Computed values

- Zr5Si3 [P-31m, #162], substitutional Sb impurity at the Si site (Sb_Si), 1 of 18 replaced: DFT (LDA) near-Fermi-level density of states (DOS, window half-width ≈ 0.4 eV) 0.551 states/eV per atom
- Zr5C2N3 [I4/mmm, #139], neutral vacancy on the C sublattice (V_C), 50-atom cell, chemical potentials of the pure elements: PET-OMat-S (machine-learned potential) defect formation enthalpy ΔHf 1.5 eV
- Sc4Ag2CuAl [R-3m, #166]: DFT-HSE06 (remark: doubtful: it includes the strain energy of another functional's geometry) ΔHf -0.3 eV atom⁻¹
- Zr3Mo3N4 [R32, #155], substitutional Ta impurity at the Zr site (Ta_Zr), 1 of 12 replaced: DFT-r2SCAN substitutional energy 1.1 eV